First-principles data

An In atom (bonded to 4 O; 3.14 Å from the defect) at an O vacancy with one H 2.1 Å away (charge -1; as H on metal; the missing O was bonded to 2 Ga and 1 Zn; the metals nearest to the vacant site are Ga at 1.4 Å, Ga at 1.4 Å, Zn at 1.9 Å, Ga at 3.8 Å and In at 3.8 Å) in low-density amorphous InGaZnO4 (5.24 g/cm³) was studied in HSE06 on r2SCAN geometries (remark: such values missed their lab check, which had only other elements; a learned potential made the glass; metals trap two of the electrons, and in HSE06 such forms are almost never as stable as charge +1), where its ¹¹⁵In C_Q equals 238 MHz.
Within HSE06 on r2SCAN geometries, an O atom (bonded to 3 In and 1 Ga; 3.84 Å from the defect) at interstitial H (charge -1; as a hydroxyl; nearest metals Ga at 2.4 Å, In at 2.7 Å, Ga at 2.8 Å, Ga at 3.1 Å and Ga at 3.2 Å) in indium gallium oxide (amorphous, 1 In per 2 Ga) (remark: such values missed their lab check; a learned potential made the glass; metals trap two of the electrons, and in HSE06 such forms are almost never as stable as charge +1; includes a lasting rearrangement of the glass) is found to have a ¹⁷O quadrupolar coupling constant C_Q of 3.42 MHz.
A Ga atom (bonded to 5 O; 3.54 Å from the defect) at interstitial H (charge +1; as a hydroxyl; nearest metals Ga at 2.4 Å, Zn at 2.4 Å, Ga at 2.7 Å, Ga at 2.7 Å and Zn at 2.9 Å) in gallium zinc oxide (amorphous, 1 Ga per 1 Zn) was studied in r2SCAN meta-GGA (remark: such values missed their lab check; a learned potential made the glass; includes a lasting rearrangement of the glass), where its gallium-71 quadrupolar coupling C_Q equals 24.4 MHz and its EFG tensor asymmetry equals 0.24.
W on Hf's site near the interface of amorphous HfO2 on monolayer WSe2 (5.9 Å into the amorphous HfO2 from interface 1, at a site bonded to 7 O) was studied in HSE06+D3(BJ) (remark: one site in one model; this method missed its lab check), where its defect level (+2/+1) above the valence band edge of monolayer WSe2 equals 0.28 eV, its EC − ε(+2/+1) for monolayer WSe2 equals 1.47 eV, its +2/+1 trap level above the valence band edge of amorphous HfO2 equals 2.62 eV, its (+2/+1) charge transition level below the CBM of amorphous HfO2 equals 2.93 eV, its defect level (+1/0) above the valence band edge of monolayer WSe2 equals 0.59 eV and its EC − ε(+1/0) for monolayer WSe2 equals 1.16 eV.
polar orthorhombic (Pca21) ZrO2 with La on 6.25% of the cation sites and compensating vacancies on 1.56% of the O sites (clamped to the polar phase's (111) plane at -1% biaxial strain, in its own lowest orientation, one quasi-random Zr30La2O63 cell) was studied in r2SCAN meta-GGA (remark: not checked against measurements), where its energy difference from the polar Pca2_1 film, E − E_film(Pca2_1) equals 0.0 meV per formula unit.
Within r2SCAN meta-GGA, an N vacancy with added O near the interface of SiO2 on the polar faces of GaN (5.9 Å into the GaN from interface 2, the N face, (000-1), of GaN against SiO2) (remark: one site in one model; shallow levels aren't counted) is found to have a stable charge state q for EF anywhere in the GaN band gap of 1 e.
a single Pt adatom on Pt(111) under 3% of biaxial tension was studied in DFT (PBEsol) (remark: not checked against measurements), where its hopping diffusion barrier E_hop along the lowest-barrier direction equals 0.428 eV.
P substituting for Ir at the Σ3 (111)[1-10] symmetric tilt grain boundary in IrAl with the CsCl structure (one solute per 0.62 nm² of boundary area) was studied in DFT (PBEsol) (remark: not checked against measurements; the fracture surfaces are metastable), where its ΔW_sep per solute atom (Rice-Wang), as-cleaved solute site, negative for embrittlement equals -1.78 eV.
a Pb monomer on Nb(110) was studied in transition-state theory on RPBE with r2SCAN+rVV10's prefactor (remark: the same calculation in r2SCAN+rVV10 missed its lab check on barriers; only a scale, as the barrier is under 3 kT), where its hop frequency per pathway in the easiest direction at 400 °C equals 6.5e+10 s⁻¹.
Within RPBE//rev-vdW-DF2, the reaction Ir(C2H4)2(acac)* → Ir(C2H4)(acac)* + C2H4* on Ir(211) precovered with 7.7 CO per nm² (1.82 nm² cell, acac: acetylacetonate) (remark: DFT didn't follow the whole path) is found to have a TS energy vs. gas-phase reactant of 4.60 eV.
CH3CCH(ads) → CH3CC(ads) + H(ads) on Al-terminated D023-ZrAl3(110) was studied in harmonic transition-state theory on optB88-vdW//rev-vdW-DF2 (remark: the same calculation in rev-vdW-DF2 missed its lab check on barriers), where its log10 of the forward rate constant in s⁻¹ at 200 °C equals -3.6, its log10 of the forward rate constant in s⁻¹ at 300 °C equals -0.6, its log10 of the forward rate constant in s⁻¹ at 400 °C equals 1.5, its log10 of the backward rate constant in site⁻¹ s⁻¹ at 300 °C and unit coverages equals 4.5 and its log10 of the reaction probability per gas-surface collision at 300 °C equals 0.0.
Within HSE06 hybrid DFT, a regular Si-Si bond with added N near the interface of SiO2 on Si(001) (model 3) (1.6 Å into the Si from interface 1) (remark: one site in one model; the defect moves or rebonds away from this site) is found to have a net spin moment, q = +1 of 0.00 μB, a length of the shortest bond formed by the N atom, with Si, charge state +1 of 1.679 Å and an IAO charge on the nitrogen atom (q = +1) of -1.10 e.